Simulation summary

With PET-MAD-S 1.6 (machine-learned potential), we obtain for Sc2GaAl3 (R-3m) a volume per atom of 17.5 A^3/atom.